Computed values

Calculations on neutral antisite P on the In sublattice (P(In)) (site 4 of 6) in In3PSb2 [P3m1, #156] (vs. pure elements, 36 atoms/cell) with r2SCAN yield a defect formation energy of 2.56 eV.

Calculations on neutral antisite Cu on the Al sublattice (Cu(Al)) in Al2CuPt3 [P4/mmm, #123] (vs. pure elements, 24 atoms/cell) with HSE06 (remark: doubtful: it includes the strain energy of another functional's geometry) yield a defect formation energy of 1.18 eV.